transition-state theory on rev-vdW-DF2//r2SCAN+rVV10 (no better than guessing on published processes) predicts that the initial uptake of (cyclopentadienyl)tris(dimethylamido)hafnium after the inhibitor acetic acid (100 Pa; a layer with a one-molecule gap in each cell wherever it stays) on bare W(110) versus amorphous SiO2 with 4.1 OH per nm² (precursor at 10 Pa) (remark: this method missed its lab check on sticking probabilities; first steps on ideal surfaces, not a film's selectivity; one patch of a glass that a learned potential made; the slab has a lower form; this approach missed its lab check on selectivity; uptake on SiO2 is rough; uptake on W(110) may be too low) has a log10 of the uptake rate ratio of W(110) to SiO$_{2}$ at 150 °C of -27.5.